* AgAlPbTe4 (space group I-4): GGA-PBEsol formation energy per atom -0.1 eV/atom